Simulation summary

crystal  system  method  remark  mean Born dynamical charge of zirconium in the a direction [e]  mean zirconium dynamical effective charge along the b axis [e]  Born effective charge along c averaged over all Zr ions [e]  mean Born dynamical charge of oxygen in the a direction [e]  mean oxygen dynamical effective charge along the b axis [e]  Born effective charge along c averaged over all O ions [e]
(001)-oriented CaTiO3/CaZrO3 perovskite superlattice  1/1 periodicity in cation planes, mechanically free, P21 space group, pseudocubic axes chosen so that a ≤ b  PBEsol on r2SCAN+rVV10 geometries  not checked against measurements  5.78  5.94  6.43  -2.78  -2.82  -2.87